[PBEsol+D3(BJ)] SrCuZn2Ga (space group Imm2): E_f = -0.23 eV atom⁻¹